Computed values

| Formula | Symmetry | System | experimental value | Method | Remark | Valence band maximum below the vacuum level [eV] |
|---|---|---|---|---|---|---|
| In3NPAs(11-20) slab | P3m1, trigonal | d_slab = 8.0 Å | - | PBE | - | 5.2 |
| Ge2Si(100) slab | Pmn2_1, orthorhombic | H-terminated 3.9 Å slab | - | RPBE | - | 4.9 |
| chalcopyrite CuInS2 | I-42d | (110) surface, 3.9 Å film | CuInS2 (I-42d): ionisation energy = 5.05 eV | PBE | - | 5.4 |
| PbSnO2 | Pmm2, orthorhombic | two-dimensional crystal, 2-layer slab | - | HSE06 | doubtful | 4.8 |